DFT results

amorphous phase of In-Ga-Zn-O with 5:1:6 cation stoichiometry, In atom (with a share of the trapped electrons; neighbours O at 2.09, 2.10 and 2.17 Å; nearest metal Zn at 2.82 Å; 4.02 Å from the defect) at interstitial H (charge -1; as a hydroxyl; nearest metals Zn at 2.2 Å, Zn at 2.4 Å, In at 2.5 Å, Zn at 2.7 Å and In at 2.7 Å)
functional: LAK on r2SCAN geometries
remark: such values missed their lab check, which had only other elements; a learned potential made the glass; it may ionize in a larger cell; metals trap two of the electrons, and in HSE06 such forms are almost never as stable as charge +1
C_Q(¹¹⁵In): -337 MHz
asymmetry parameter η of the electric field gradient tensor: 0.50

Ge-substituted cubic BN (F-43m) ([Ge] = 2.7×10²¹ cm⁻³, 3.12% of N sites), periodic array of neutral dopants, at the undoped r2SCAN lattice, site symmetry 3m, no spin-orbit coupling
functional: HSE06 on r2SCAN geometries
remark: not checked against measurements; another form is close in energy, and other methods may prefer it
relative valence-band velocity after folding correction, at a hole filling of one per dopant: 0.84
spectral weight kept by the valence band after unfolding, at the nominal E<sub>F</sub> for one hole per dopant: 69 %
Ge orbital weight in the valence band at E<sub>F</sub> for one hole per dopant: 1.6 %
share of the band on the replaced atom before doping, valence band, at the level that one hole per dopant would reach: 2.6 %